compound & symmetry & system & theory & conduction band minimum below the vacuum level [eV] \\
\hline
cubic NaSrAs (sodium strontium arsenide) & F4̄3m, #216 & (110) surface, 12.6-Å-thick slab & r2SCAN & 2.5 \\